First-principles data

* C₂GaMn₄Zn [P6̄m2, no. 187], neutral missing Ga atom (VGa), 32-atom cell: PBEsol+DMFT largest lasting moment of a d shell in the paramagnet 1.876 μB, largest instantaneous moment of a d shell 2.582 μB
* CoNi(001) slab [C2/m, no. 12], 7.5 Å film: PBEsol+DMFT largest lasting moment of a d shell in the paramagnet 1.360 μB, largest instantaneous moment of a d shell 1.779 μB, mass enhancement of the quasiparticles 3.026
* Br₄Cl₂K₂Nb(001) slab [C2/m, no. 12], 11.8 Å film: PBEsol+DMFT largest lasting moment of a d shell in the paramagnet 0.936 μB, largest instantaneous moment of a d shell 1.640 μB
* FeHTi [Pmma, no. 51]: PBEsol+DMFT largest lasting moment of a d shell in the paramagnet 0.315 μB, largest instantaneous moment of a d shell 1.712 μB, mass enhancement of the quasiparticles 1.424
* Ti2Ir2Co2ZnIn [P-4m2]: PBEsol+DMFT largest lasting moment of a d shell in the paramagnet 0.524 μB, largest instantaneous moment of a d shell 1.562 μB
* FeVO4 [Imma]: PBEsol+DMFT largest lasting moment of a d shell in the paramagnet 4.604 μB, largest instantaneous moment of a d shell 4.647 μB
* wolframite indium niobate, Cr at the In position (CrIn), 1 in 4: PBEsol+DMFT largest lasting moment of a d shell in the paramagnet 2.950 μB, largest instantaneous moment of a d shell 3.084 μB
* AuBaNiP(100) slab [P4/nmm, no. 129], 3.9 Å film: PBEsol+DMFT largest lasting moment of a d shell in the paramagnet 0.047 μB, largest instantaneous moment of a d shell 0.979 μB